{"compound": "PtPdSi", "space_group": "F-43m", "system": "+3% uniaxial strain along [001]", "method": "r2SCAN", "V/N [A^3/atom]": 15.4}
{"compound": "molybdenum rhenium sulfide (MoReS₄)", "space_group": "No. 12", "system": "[001] axis strained uniaxially by -1%", "method": "PBE+D3(BJ)", "mean density of states in a window of roughly ±0.4 eV centred on EF [states/eV per atom]": 0.415, "E_strain [meV atom⁻¹]": 0.939, "uniaxial stress (+ tensile, − compressive) [GPa]": -1.588}
{"compound": "cobalt nickel fluoride (CoNiF₄)", "space_group": "No. 65", "method": "SevenNet-l3i5 (machine-learned potential)", "V/N [A^3/atom]": 11.8}
{"compound": "barium strontium titanium oxide (Ba₂SrTi₃O₉)", "space_group": "No. 65", "system": "[001] axis strained uniaxially by -0.75%", "method": "PBE", "remark": "doubtful", "hole effective mass mh* harmonically averaged over directions [m0]": 1.207}
{"compound": "ordered Ge₀.₂₅Si₀.₇₅O₂", "space_group": "No. 156", "method": "BLYP", "hole effective mass mh* harmonically averaged over directions [m0]": 1.832}
{"compound": "Ir-Mn-Al compound Ir₄Mn₃Al", "space_group": "No. 229", "method": "MACE-MPA-0 (machine-learned potential)", "remark": "without LO-TO splitting", "highest optical phonon frequency at Γ [1/cm]": 303}
{"compound": "Sn4PbSTe4", "space_group": "R3m", "method": "SevenNet-0 (machine-learned potential)", "remark": "without LO-TO splitting", "highest optical phonon frequency at Γ [1/cm]": 169}
{"compound": "yttrium scandium aluminum nitride (YScAlN₃)", "space_group": "No. 44", "system": "at a pressure of 4 GPa", "method": "PBE", "V/N [A^3/atom]": 11.6}
{"compound": "Sc5Al3N8", "space_group": "P3m1", "method": "r2SCAN", "E_f [eV/atom]": -1.79}
{"compound": "ordered Mg₀.₅Zn₀.₅S₀.₇₅Se₀.₂₅", "space_group": "No. 38", "method": "PBE", "maximum distance from S to its first-shell neighbors [Å]": 2.479}
{"compound": "Ag₆TeSe₅", "space_group": "No. 156", "system": "+1.5% [0001] uniaxial strain, lateral dimensions fixed", "method": "PET-OMat-S (machine-learned potential)", "E_strain [meV atom⁻¹]": 1.304, "uniaxial stress (+ tensile, − compressive) [GPa]": 1.011}
{"compound": "magnesium cadmium zinc oxide (MgCdZnO₃)", "space_group": "No. 8", "system": "[001] axis strained uniaxially by +1%", "method": "HSE06@PBE", "calculated Eg^dir [eV]": 2.410}